compound, functional, remark, adsorption energy of the last O atoms [eV], mean O adsorption energy [eV]
O/Zr(0001) after exposure to 1 L of O2 at 600 K, BEEF-vdW (VASP), -, -5.77, -5.77
"oxygen on a monolayer of Rh on Ir(111), after 1000 L of O2 at 250 K", PET-MAD (a learned potential), -, -1.22, -2.38
"oxygen on a monolayer of Pt on Ir(111), after 30 L of O2 at 200 K", the mean of r²SCAN and BEEF-vdW, -, -0.636, -0.567
"oxygen on Au(111), after 30 L of O2 at 400 K", PET-MAD (a learned potential), -, -0.804, -0.861
oxygen adlayer formed by 1000 langmuirs of O2 at 250 K on Pt(111) strained by +2%, the mean of r²SCAN and BEEF-vdW, -, -1.24, -1.24
O/Co(0001) after exposure to 3 L of O2 at 350 K, the mean of r²SCAN and BEEF-vdW, a bulk oxide is more stable, -2.20, -2.55
"oxygen on Rh(111), after 1 L of O2 at 300 K", PET-MAD (a learned potential), -, -2.50, -2.79
oxygen left on a one-atom-thick rhodium overlayer on the (111) face of platinum by an exposure of 1000 L to O2 at 250 K, r²SCAN (VASP), -, -1.77, -2.23
O/V(110) after exposure to 3 L of O2 at 250 K, PET-MAD (a learned potential), -, -5.33, -6.00
oxygen left on a one-atom-thick platinum overlayer on the (0001) face of ruthenium by an exposure of 1000 L to O2 at 450 K, PET-MAD (a learned potential), -, -0.785, -1.30
"oxygen on Ir(111), after 10 L of O2 at 450 K", the mean of r²SCAN and BEEF-vdW, -, -1.26, -1.45
oxygen left on a one-atom-thick molybdenum overlayer on the (110) face of tungsten by an exposure of 30 L to O2 at 400 K, BEEF-vdW (VASP), -, -3.11, -3.67
"oxygen on W(110), after 10 L of O2 at 300 K", BEEF-vdW (VASP), -, -3.25, -3.75
O/Mo(110) after exposure to 300 L of O2 at 600 K, PET-MAD (a learned potential), -, -4.18, -4.62
O/Os(0001) after exposure to 1000 L of O2 at 250 K, PET-MAD (a learned potential), -, -2.24, -2.95
oxygen left on a one-atom-thick palladium overlayer on the (0001) face of ruthenium by an exposure of 100 L to O2 at 300 K, PET-MAD (a learned potential), -, -1.04, -1.34